DFT results

ZrTiSi (space group P4/nmm) was studied in DFT (PBEsol), where its formation energy per atom equals -0.5 eV/atom.
Within hybrid DFT (HSE06), Cd4Sb2S (space group I4/mmm) (remark: doubtful: it includes the strain energy of another functional's geometry) is found to have a formation energy per atom of 0.0 eV/atom.
SnHgSe2 (space group P3m1) was studied in PET-OMAD-S (machine-learned potential) (remark: doubtful: it includes the strain energy of another functional's geometry), where its formation energy per atom equals -0.2 eV/atom.
NaAuSe (space group Cmcm) was studied in BEEF-vdW, where its formation energy per atom equals -0.7 eV/atom.
Within DFT (LDA), MgHgTe2 (space group C2/c) is found to have a formation energy per atom of -0.4 eV/atom.
InB3N4 (space group Cm) was studied in AM05 (remark: doubtful: it includes the strain energy of another functional's geometry), where its formation energy per atom equals -0.6 eV/atom.
TiNb (space group Pmm2) was studied in PET-OMat-S (machine-learned potential), where its formation energy per atom equals 0.0 eV/atom.
Within RPA@r2SCAN, PtBr2I2 (space group Cmmm) is found to have a formation energy per atom of -0.4 eV/atom.
TiCo3B2 (space group P6/mmm) was studied in PET-OMat-S (machine-learned potential), where its formation energy per atom equals -0.5 eV/atom.
Within DFT (PBEsol), Ca2AlNbO6 (space group Fm-3m) is found to have a formation energy per atom of -3.1 eV/atom.
Within DFT (PBEsol), InPd6Te (space group P4/mmm) is found to have a formation energy per atom of -0.4 eV/atom.
Li2MgCdN2 (space group R3m) was studied in hybrid DFT (HSE06) (remark: doubtful: it includes the strain energy of another functional's geometry), where its formation energy per atom equals -0.3 eV/atom.